First-principles data

With rev-vdW-DF2, we obtain for an ordered monolayer of the phosphonic acid C11H23O3P (R-PO(OH)2 → RPO3H* + ½ H2, R = undec-10-enyl) on bare Pt(111) (5 molecules per nm², 1 per cell) (remark: this kind of calculation missed its lab check; includes a rearrangement of the surface) a film thickness from the topmost atom of the uncoated substrate to the topmost atom of the monolayer, ignoring hydrogen of 15.2 Å.
With DD-PBE0 on HSE06 geometries, we obtain for the F_{O}–P_{Si} complex in hafnon (HfSiO4) (charge -1, spin 1/2, about C1 symmetry, nucleus: O with 1 Si at 1.66 Å and 2 Hf at 2.07 to 2.28 Å, 2.87 Å from the atom with the most spin) (remark: this charge is never the stable one) an isotropic hyperfine interaction with the oxygen-17 nucleus of -12.7 MHz, a ¹⁷O dipolar hyperfine coupling T (A∥ = a_iso + 2T) of -1.93 MHz, an oxygen-17 quadrupole coupling constant (QCC) of 3.25 MHz and a spin density integrated over the atom's Voronoi cell of 0.015 electrons.
With r2SCAN+rVV10 on rev-vdW-DF2 geometries, we obtain for an ordered monolayer of the thiol C11H22S (R-SH → RS* + ½ H2, R = undec-10-enyl) on bare Ta(110) (4.35 molecules per nm², 1 per cell) (remark: this kind of calculation missed its lab check; such changes were mostly too negative) a ΔΦ of -2.24 eV.
With r2SCAN on r2SCAN+rVV10 geometries, we obtain for a Cl atom (bonded to Mo) of intact adsorbed MoOCl4 on clean c-TaN(100) with a distorted structure (0.65 nm⁻² coverage) (remark: the thin slab distorts; the surface is metastable, as it has a lower form; partly dissociated, with a bond stretched by over 18%; at best metastable, as a reacted form is lower) a ground-state Bader charge of Cl of -0.59 e, a Q_Bader of Cl (final state, incl. core-hole charge) of 0.03 e and a ΔN_Bader of the adsorbate (core-hole state minus ground state, overestimates charge transfer) of 0.75.
Calculations on the reaction O-Ti(OiPr)3* + O → O-Ti(OiPr)2(OCMe2)* + OH (hydrogen abstraction by a radical; following O-H* + Ti(OiPr)4 → O-Ti(OiPr)3* + iPrOH; the grafted Ti is bonded to one O and one OH of the surface) on hydroxylated TiO2 (anatase) (001), 4.7 terminal OH/nm^2 (in-plane supercell area 1.28 nm²) with r2SCAN+rVV10 (remark: its electronic state is in doubt) yield a zero-point energy correction to the reaction energy from the separated reactants to the separated products of -0.10 eV.
With rev-vdW-DF2//r2SCAN+rVV10, we obtain for the etch reaction CuCl2(s) + CF3COOH(g) → CuCl(CF3COO)(g) + HCl(g) of CuCl2 bulk phase (space group C2/m) (remark: only r2SCAN+rVV10 has a lab check's verdict) an overall reaction energy per removed atom of 1.80 eV.
Calculations on a free-standing (110) film of 8 cation layers cut from monoclinic (P21/c) Hf0.5Zr0.5O2 (Hf and Zr in alternate planes, with 1 × (O added as a peroxide) on each face per 38 Å² cell) with r2SCAN+rVV10 (remark: not checked against measurements; the k-mesh can miss a band edge) yield a surface ionization potential on the side where the vacuum level lies higher of 6.31 eV, an ionisation potential referenced to the lower of the two faces' vacuum levels of 6.22 eV, a χ (face with higher E_vac) of 2.59 eV, an EA (lower-vacuum-level face) of 2.50 eV and a theoretical Eg (counting any surface states) of 3.72 eV.
Calculations on the reaction SiH3N(CH3)2* → N(CH3)2* + SiH3* on Ru/Si-terminated CsCl-type RuSi(110) precovered with 2.1 tmm per nm² (0.97 nm² cell, tmm: trimethylenemethane) with optB88-vdW//rev-vdW-DF2 (remark: the same calculation in rev-vdW-DF2 missed its lab check on clean surfaces' barriers; the layer rearranges into a higher form than its reference, and a lower one may exist; only an estimate, as no saddle converged) yield an apparent activation energy relative to the gas-phase reactant of -0.12 eV and a TS energy shift, covered minus clean surface, gas-referenced of 0.80 eV.
Calculations on a Si vacancy near the interface of nitrided SiO2 on the polar faces of 4H-SiC (3.8 Å into the 4H-SiC from interface 2, the C face, (000-1), of 4H-SiC against nitrided SiO2, at a site bonded to 4 C) with hybrid DFT (HSE06) (remark: one site in one model; shallow levels aren't counted; the defect moves or rebonds away from this site; its rebonding leaves an atom further out short of a bond) yield a favoured charge state with the Fermi energy at the 4H-SiC VBM of 2 e and a lowest-formation-energy charge state at the 4H-SiC conduction band minimum of -3 e.
Calculations on a Zn atom (bonded to 4 O; 3.35 Å from the defect) at an O vacancy holding two H (charge 0; as two H on metals; the missing O was bonded to 2 In and 1 Zn; nearest metals Zn at 2.0 Å, In at 2.1 Å, Zn at 2.9 Å, In at 3.1 Å and Zn at 3.4 Å) in In-Ga-Zn oxide (amorphous, 2:1:2 metal atomic ratio) with LAK on r2SCAN geometries (remark: such values missed their lab check; a learned potential made the glass; includes a lasting rearrangement of the glass; the sign means little, as η is near 1) yield an electric quadrupole interaction constant C_Q(⁶⁷Zn) of -15.2 MHz.
With r2SCAN+rVV10, we obtain for a single tin adatom on 4H-SiC(0001) bearing one H on each top Si atom a d_min(adatom–H) at the saddle point of the lowest-energy hopping path of 2.56 Å, an elevation above the unadsorbed surface's outermost atom at the activated state of the easiest hop of 2.09 Å, a Bader partial charge at the lowest-barrier hop's transition state of 0.06 e and an unsigned Hirshfeld spin moment of the adatom in the transition state for the easiest hop of 1.69 μ_B.
Calculations on Nb-site P impurity at the edge dislocation (b = 1/2⟨111⟩) in Nb (space group Im-3m) (1/2⟨111⟩(110) slip system, dislocation line along ⟨112⟩, one defect every 8.0 Å along the dislocation) with r2SCAN on PBEsol geometries (remark: this method missed its lab check in other metals) yield a segregation energy to the dislocation, sign chosen so that positive means attraction of 1.17 eV.